LAK run on SrPdIn [Pnma], r2SCAN structure, axes b < a < c finished: G/A (ballistic) across (001) = 0.255 ×10¹⁵ S/m², G/A (ballistic) across (100) = 0.299 ×10¹⁵ S/m², G/A (ballistic) across (010) = 0.504 ×10¹⁵ S/m², G/A (ballistic) across (110) = 0.485 ×10¹⁵ S/m², G/A (ballistic) across (101) = 0.290 ×10¹⁵ S/m², G/A (ballistic) across (011) = 0.463 ×10¹⁵ S/m²
DFT-HSE06 run on sapphire (Al2O3), substitutional Cr impurity at the Al site (Cr_Al), charge 0, spin 3/2, about C3 symmetry, nucleus: Al with 6 O at 1.85 to 1.99 Å, 2.64 Å from the atom with the most spin (remark: the isotropic part lacks core polarization) finished: smallest-magnitude principal value of the ²⁷Al hyperfine tensor = -0.48 MHz, ²⁷Al principal hyperfine constant A_ii (middle in magnitude) = -0.48 MHz, aluminum-27 A-tensor principal value with the largest magnitude = 2.40 MHz
ωB97M-V//ωB97X-D3(BJ) run on gas-phase dissociative electron attachment e⁻ + Ru(NMe2)2 → Ru(NMe2) + NMe2⁻ (remark: not checked against measurements) finished: thermochemical threshold at 0 K = 2.32 eV
ωB97M-V//ωB97X-D3(BJ) run on gas-phase dissociative ionization e⁻ + BCl2(NEt2) → BCl(NEt2) + Cl⁺ + 2 e⁻ (remark: not checked against measurements) finished: thermochemical threshold at 0 K = 18.27 eV
DFT-PBEsol run on Ru [P63/mmc], solute Si on the (0001) surface, unreconstructed, with the B step (close-packed, with a triangular microfacet), on the vicinal (01-19) surface with terraces 10.5 Å wide on average, between A and B steps in turn, one Si per 8.1 Å of step, with Si as an adatom on the terrace, in an hcp hollow finished: perpendicular distance d_⊥ above the bulk-terminated terrace = 1.65 Å, closest Si-Ru contact = 2.35 Å
DFT-r2SCAN run on the Σ83 (119)[1-10] symmetric tilt grain boundary in rock-salt TiN (remark: not checked against measurements) finished: separation work with plain, relaxed crystal surfaces as the final state = 1.56 J/m^2, bulk cleavage energy on the grain boundary planes = 3.81 J/m^2
RPBE run on Sc segregant at the Ti-terminated Al(111)/TiN(111) coincidence interface, 1 solute per 0.90 nm², 13:12 surface unit cell match, twist angle 16.1°, TiN strain -1.7% and -1.7% (remark: the same calculation in r2SCAN missed its lab check; an idealized interface, with no sites tried inside the TiN; the fracture surfaces are metastable; the conductor would break within itself first) finished: effect of solute on work of separation, per solute atom, Rice-Wang (positive = cohesion-enhancing, negative = embrittling), TiN-side fracture surface carrying the solute = 1.29 eV
r2SCAN + spin-orbit coupling + Boltzmann transport with a constant mean free path run on BaMg2Si2 [No. 139], r2SCAN-relaxed structure (remark: the same calculation in r2SCAN missed its lab check) finished: apparent carrier conc. n_Hall at 295 K (from magnitude of avg. R_H) = 0.727 ×10²² cm⁻³, Hall mobility μ_H at 295 K per nanometer of mean free path = 1.32 cm²/Vs
DFT-r2SCAN run on Si2N2O [No. 36], vacant N site complexed with a H interstitial (Va_N–H_i), ground-state configuration in each charge state (remark: not checked against measurements) finished: lowest principal elastic dipole moment at charge -2 and E_F = E_v (positive sign: defect expands the lattice) = -11.2 eV, intermediate principal double-force moment of the defect (elastic dipole, positive = expansive), charge -2, Fermi level at the top of the valence band = 11.0 eV, largest eigenvalue of the defect force-dipole tensor at charge -2, with the Fermi level at the valence band edge (positive when the defect expands the lattice) = 18.7 eV
r2SCAN+rVV10//rev-vdW-DF2 run on reaction Sc(Cp)* → Sc* + (Cp)* on Sc/Si-terminated ScSi(010) (axes c < a < b) (remark: the same calculation in rev-vdW-DF2 missed its lab check; the program warned about an electronic state; DFT didn't follow the whole path) finished: forward barrier E_a,fwd, referenced to the adsorbed reactant = 1.42 eV
r2SCAN+rVV10 with HSE06 band edges run on In4AsP3 [No. 215], substitutional O impurity at the P site (O_P), ordered alloy, chemical potentials referenced to the elemental phases (remark: not checked against measurements) finished: defect formation energy E^f for a mid-gap Fermi level = -1.00 eV, favoured charge state with the Fermi energy at the middle of the band gap = 1 e
ωB97M-V/SMD//B3LYP-D4 with 12 explicit outer waters run on reaction of [MoO2(C2H3O2)(OH)(H2O)2] with C2H4O2 in water to give [MoO2(C2H3O2)(C2H4O2)(OH)(H2O)] and H2O, ligand, in any protonation state: acetate (remark: not checked against measurements, and ωB97M-V/SMD's mean absolute error on binding constants is 1.8 log units) finished: base-10 logarithm of the equilibrium constant at 25 °C = -1.8, standard reaction Gibbs energy at 25 °C = 10.2 kJ mol⁻¹
r2SCAN+rVV10 run on AlN constrained to the flat-layered hexagonal structure with Sc (33.3% of total cations) progressively filling consecutive cation layers stacked along [0001], supercell of Al32Sc16N48, σ_ij = 0 for all components finished: effective coordination number (ECN) of Sc = 4.6, average bond distance of Sc to its bonded neighbors = 2.070 Å, effective coordination number (ECN) of Al = 4.8, average bond distance of Al to its bonded neighbors = 2.002 Å, effective coordination number (ECN) of N = 4.7, average bond distance of N to its bonded neighbors = 2.022 Å
r2SCAN on HSE06 geometries run on Si-I, substitutional N complexed with an O interstitial (N_Si–O_i), charge 0, spin 1/2, about C1 symmetry, nucleus: Si with 4 Si at 2.35 to 2.36 Å, 3.74 Å from the atom with the most spin finished: ∫(ρ↑ − ρ↓) dV over the atom's Voronoi cell = 0.036 electrons
rev-vdW-DF2 on r2SCAN+rVV10 geometries run on borophosphosilicate glass with three B and two P to 14 Si (modelled as Si28B6P4O75), one Cl2 molecule, at one cell's lowest site, centred 2.94 Å from the nearest atom of the undisturbed glass, closest contact Cl to O 2.81 Å (remark: not checked against measurements; the glass is a bond-switching model) finished: solution energy (relative to the free gas, negative if bound) = -0.40 eV
DFT-r2SCAN run on a-In-Zn-O (cation ratio In:Zn = 1:1), O atom (bonded to 3 In and 1 Zn; 3.96 Å from the defect) at interstitial H (charge +1; as a hydroxyl; nearest metals Zn at 2.4 Å, Zn at 2.6 Å, In at 2.6 Å, In at 2.8 Å and In at 3.0 Å) (remark: not checked against measurements; a learned potential made the glass; without the cell's charged background, about 0.2 eV higher per unit of positive charge; with the core hole its sign may differ) finished: ΔE_B(O 1s, initial state) with respect to the pristine-film O average = 0.28 eV, O 1s binding energy shift without final-state effects, relative to the same atom in the absence of the defect = 0.04 eV
r2SCAN+rVV10//rev-vdW-DF2 run on loss of one I atom from adsorbed Al(CH3)3I to the Mo(111) surface, leaving Al(CH3)3* and I* (remark: the same calculation in rev-vdW-DF2 missed its lab check) finished: forward barrier E_a,fwd, referenced to the adsorbed reactant = 0.22 eV
PBE0-D3(BJ)//ωB97X-D3(BJ) run on the gas-phase dissociative ionization e⁻ + IrCp(CO)(SMe2) → IrCp(SMe2) + CO⁺ + 2 e⁻ (remark: not checked against measurements; a ground state's spin is unsure) finished: thermochemical threshold at 0 K = 17.10 eV
r2SCAN + T-matrix and Boltzmann transport run on wurtzite ZnO [P63mc], Mg on Zn's site, neutral, averaged over directions (remark: this method missed its lab check) finished: κ_L at 300 K with 1 × 10¹⁷ defects/cm³ = 48.1 W/m·K, k_L (300 K, defect conc. 1e18 cm⁻³) = 48.0 W/m·K, lattice heat conductivity for 1 × 10¹⁹ defects per cubic centimeter at 300 K = 47.5 W/m·K, phononic thermal conductivity at 300 K with 1 × 10²⁰ defects per cubic centimeter = 43.2 W/m·K, lattice thermal conductivity (LTC) with 1 × 10^21 defects/cm^3 at T = 300 K = 27.3 W/m·K
HSE06 on r2SCAN geometries run on a-InGaZnO (In:Ga:Zn = 2:1:1), In atom (bonded to 5 O; 3.99 Å from the defect) at interstitial H (charge +1; as a hydroxyl; nearest metals Zn at 2.5 Å, In at 2.6 Å, In at 2.7 Å, In at 2.9 Å and In at 3.2 Å) (remark: such values missed their lab check, which had only other elements; a learned potential made the glass) finished: ¹¹⁵In quadrupolar coupling constant C_Q = -206 MHz
HSE06 on r2SCAN+rVV10 geometries run on o-Hf0.5Zr0.5O2 (Pca2₁, polar), film orientation (001), biaxial strain +1%, one Hf16Zr16O64 SQS, switching path: uniform, via tetragonal finished: computed band gap E_g (at the transition state) = 6.05 eV
r2SCAN+rVV10 run on α-quartz SiO2(0001) surface with 9.7 geminal OH groups per nm², etch step (*O)SiCl3 + HF(g) → *OH + SiCl3F(g) (HF breaking the last Si-O back bond; once the site has reacted with 1 HCl), in-plane cell area of 1.44 nm² (remark: this method missed its lab check on barriers; a higher saddle may lie on the way) finished: ΔE‡ relative to the adsorbed reactants = 1.31 eV, energy of the transition state with respect to the infinitely separated reactants = 0.83 eV, reverse activation energy relative to the adsorbed products = 1.78 eV
B2GP-PLYP-D3(BJ)//ωB97X-D3(BJ) run on gaseous WH5⁻, triplet, anion of: tungsten pentahydride (remark: the singlet is spin-contaminated, so the true gap is probably about twice this) finished: electronic energy of the singlet state with respect to the triplet state = 0.24 eV
r2SCAN-D4//ωB97X-D3(BJ) run on gaseous BMe2(NHMe), name: dimethyl(methylamino)borane (remark: this method's mean absolute error is over its lab check's limit) finished: ionization energy without geometry relaxation = 9.28 eV
HSE06 ΔSCF run on SiO2/Si0.5Ge0.5(001) strained to Si, O atom (bonded to 2 Si at 1.59 to 1.64 Å with an angle of 155°; 2.7 Å from the defect's centre; 0.3 Å into the amorphous SiO2 from the interface) at an O vacancy with added N (charge -1; 0.1 Å into the Si0.5Ge0.5 from the interface) in a stack (remark: atoms' shifts narrowly missed their lab check; one small model of the interface; the alloy is an ordered stand-in; includes a wider rearrangement of the stack; atoms move off their sites) finished: core-level shift (CLS) of O 1s from its mean binding energy inside the pristine (defect-free) amorphous SiO2 = -1.65 eV
LAK on r2SCAN geometries run on amorphous InGaZnO4, O atom (bonded to 2 In, 1 Ga and 1 Zn at 2.02 to 2.16 Å), defect-free, quenched sample 6 (remark: such values missed their lab check; a learned potential made the glass) finished: nuclear quadrupole coupling constant C_Q of ¹⁷O = -2.84 MHz
PBE0-D3(BJ)//ωB97X-D3(BJ) run on gas-phase CCl2BrI fragmenting into CCl2Br and atomic iodine (remark: not checked against measurements) finished: bond cleavage energy at 0 K = 1.53 eV
ωB97M-V/SMD//B3LYP-D4 run on wet-etch step in which aqueous HF2⁻ breaks the Si-O bond of the SiO2 cluster model Si(OSiH3)2Cl-OSiH3, 3 additional explicit water molecules, 1 M etchant, associative mechanism (remark: this method missed its lab check) finished: electronic energy of the exit-channel complex relative to the separated-reactant asymptote = -87.1 kJ mol⁻¹
ωB97M-V//ωB97X-D3(BJ) run on gaseous Ni(MeCp)(OH), name: hydroxo(methylcyclopentadienyl)nickel (remark: spin-contaminated) finished: contribution of carbon 2p atomic orbitals to the molecular orbital that loses an electron on vertical ionization = 78 %, contribution of nickel 3d atomic orbitals to the molecular orbital that loses an electron on vertical ionization = 12 %, RMS radius of the orbital vacated by vertical ionization = 1.9 Å
LDA on rescaled PBEsol geometries run on Co [No. 194], (11-26) face, miscut from (0001), without reconstruction (remark: not checked against measurements) finished: electron work function = 4.71 eV [expt.: Co (hcp, P63/mmc): work function = 5 eV]
rev-vdW-DF2 run on the reaction Rh(acac)3* → Rh(CH3C(O)CHC(CH2)O)(acac)2* + H* on Rh(111) precovered with 3.8 NH per nm², 1.57 nm² cell, acac: acetylacetonate (remark: this method missed its lab check on clean surfaces' barriers) finished: forward barrier E_a,fwd, referenced to the adsorbed reactant = 0.50 eV, E_TS(covered) − E_TS(clean), both relative to the gas phase = 1.12 eV
DLPNO-CCSD(T)/CBS//B3LYP-D4 plus ωB97M-V/SMD solvation run on reaction NH2OH + W(O)2(OH)(OW(O)2(OH)) → W(O)2(OH)(ONH2) + W(O)2(OH)2 in aqueous solution, undissociated solutes at 1 mol L⁻¹ in pure water, no explicit solvent molecules (remark: checked against only a few measurements) finished: free-energy change ΔG from reactants to products at 25 °C = -12.9 kJ mol⁻¹